Calculated properties

## OS2Y2(001) surface in P2_1/c, No. 14, t_film = 6.7 Å
DFT (LDA) results
valence band maximum below the vacuum level: 6.18 eV

## thallium gallium diselenide(100) surface in I4/mcm, No. 140, t_film = 8.0 Å
DFT-HSE06 results
valence band maximum below the vacuum level: 6.37 eV

## B3N2P in I-4m2, (100) surface, 8.3 Å film
r2SCAN+D3(BJ)-ATM results
valence band maximum below the vacuum level: 4.64 eV

## Ba2S3Sr(001) surface in Immm, No. 71, t_film = 13.2 Å
DFT-r2SCAN results
valence band maximum below the vacuum level: 3.87 eV